According to r2SCAN+rVV10, the (110) surface of Rh3Mn2Mg [P4/mmm] (8.5 Å film) (remark: doubtful: it includes the strain energy of another functional's geometry) has a surface energy of 2.17 J/m².
According to HISS, the (100) surface of Al2CaSe4 [I422] (11.2 Å film) (remark: doubtful: it includes the strain energy of another functional's geometry) has a surface energy of 0.17 J/m².
At the GGA-PBEsol level, the (001) surface of In2Mg [C2/c] (13.7 Å film) shows a surface energy of 0.65 J/m².
At the GGA-PBEsol level, the (10-10) surface of GaCoZr [P-62m] (7.9 Å film) shows a surface energy of 2.12 J/m².
At the SG4 level, the (10-10) surface of V3Ag2S6Te [P-62m] (4.7 Å film) (remark: doubtful: it includes the strain energy of another functional's geometry) shows a surface energy of 1.12 J/m².
At the r2SCAN meta-GGA level, the (100) surface of Zn3Se2Te [I-4m2] (8.2 Å film) shows a surface energy of 0.35 J/m².
According to HSE06 hybrid DFT, the (100) surface of InAu8 [C2/m] (12.9 Å film) (remark: doubtful: it includes the strain energy of another functional's geometry) has a surface energy of 0.92 J/m².
According to GGA-PBEsol, the (001) surface of zinc molybdenum oxide [P2/c] (7.3 Å film) has a surface energy of 0.96 J/m².
According to PET-MAD-S 1.6 (machine-learned potential), the (001) surface of Mo11V [Immm] (19.8 Å film) has a surface energy of 2.97 J/m².
According to HSE06 hybrid DFT, the (11-20) surface of CuAg6 [R-3m] (7.1 Å film) (remark: doubtful: it includes the strain energy of another functional's geometry) has a surface energy of 0.91 J/m².
According to r2SCAN meta-GGA, the (100) surface of YNbSi [P4/nmm] (11.9 Å film) has a surface energy of 1.86 J/m².
According to GGA-PBEsol, the (10-10) surface of InNi2La [P6_3/mmc] (11.5 Å film) has a surface energy of 1.51 J/m².
According to HSE06 hybrid DFT, the (100) surface of PdIrGe2 [Pmn2_1] (7.3 Å film) (remark: doubtful: it includes the strain energy of another functional's geometry) has a surface energy of 1.68 J/m².
At the PET-OMat-S (machine-learned potential) level, the (110) surface of PbCa [P4/mmm] (12.6 Å film) shows a surface energy of 0.46 J/m².
At the SCAN level, the (001) surface of scheelite-type RbO4I (12.9 Å film) (remark: doubtful: it includes the strain energy of another functional's geometry) shows a surface energy of 0.19 J/m².
At the PET-MAD-S 1.6 (machine-learned potential) level, the (110) surface of ZnCu2Zr [Fm-3m] (10.8 Å film) shows a surface energy of 1.79 J/m².
According to HSE06 hybrid DFT, the (110) surface of W4VNb5 [P4/mmm] (9.0 Å film) (remark: doubtful: it includes the strain energy of another functional's geometry) has a surface energy of 2.83 J/m².
According to r2SCAN meta-GGA, the (010) surface of europium dihydride [Pnma] (5.4 Å film) (remark: doubtful: it includes the strain energy of another functional's geometry) has a surface energy of 0.78 J/m².
At the AM05 level, the (101) surface of FeTa5 [P4/mmm] (12.1 Å film) (remark: doubtful: it includes the strain energy of another functional's geometry) shows a surface energy of 3.13 J/m².
At the GGA-PBEsol level, the (100) surface of BaCaCdPAs [Cmc21] (8.7 Å film) shows a surface energy of 0.90 J/m².
According to r2SCAN meta-GGA, the (100) surface of VTiO4 [Pmma] (5.7 Å film) has a surface energy of 0.67 J/m².
According to HSE06 hybrid DFT, the (010) surface of TiInF5 [Imm2] (4.5 Å film) (remark: doubtful: it includes the strain energy of another functional's geometry) has a surface energy of 0.13 J/m².
At the MACE-MPA-0 (machine-learned potential) level, the (111) surface of potassium hexabromoiridate [Fm-3m] (17.6 Å film) shows a surface energy of 0.00 J/m².
At the GGA-PBEsol level, the (11-20) surface of HgCd3Te4 [P3m1] (11.5 Å film) shows a surface energy of 0.21 J/m².